1. Ni-Au-In compound Ni2AuIn2 in P3m1, No. 156, Cu atom occupying a Ni lattice site (CuNi) (next to 6 Au, 2 In and 3 Ni), site fraction 1/12: TM DOS within ~0.4 eV of E_F 0.538 states/eV per atom
2. strontium lanthanum indium nitride SrLa2InN in P2/m, No. 10, Pb atom occupying an In lattice site (PbIn), site fraction 1/6: hybrid DFT (HSE06) substitution energy E_sub -0.77 eV